Calculated properties

ikunolite (Bi4S3) (R-3m) by r2SCAN+D4 => formation energy -0.28 eV atom⁻¹
2H-YCuO2 by r²SCAN => formation energy -2.59 eV atom⁻¹
BaAg2GeTe4 (I222) by r2SCAN+rVV10 => formation energy -0.59 eV atom⁻¹
C3A (C2/m) by r²SCAN => formation energy -3.07 eV atom⁻¹ [lab value: Ca3Al2O6 (Pa-3): formation enthalpy -3587.8 kJ/mol, or -3.3805 eV/atom (298.15 K)]
LiVN2 (Pna2_1) by r²SCAN => formation energy -1.02 eV atom⁻¹
Na3BeH5 (I4/mcm) by r²SCAN => formation energy -0.30 eV atom⁻¹
Zr8Co2N (C2/m) by r²SCAN => formation energy -0.47 eV atom⁻¹
Ti5TaN6 (C2/m) by r²SCAN => formation energy -1.81 eV atom⁻¹